Within RPBE, H diffusion along the Σ13 (320)[001] symmetric tilt grain boundary in fcc Cu (remark: the same calculation in r2SCAN missed its lab check) is found to have an activation energy Q for diffusion parallel to [001], incl. any defect formation of 0.17 eV, an activation energy Q for diffusion parallel to [2-30], incl. any defect formation of 0.52 eV, an activation energy in the easiest direction minus the bulk value of -0.15 eV and a difference between grain-boundary and bulk activation energies plus segregation energy (lowest-barrier direction) of -0.34 eV.
Within DFT (r2SCAN), S diffusion in bulk hcp Ru (remark: this method missed its lab check) is found to have a Q (formation + migration) of 2.99 eV.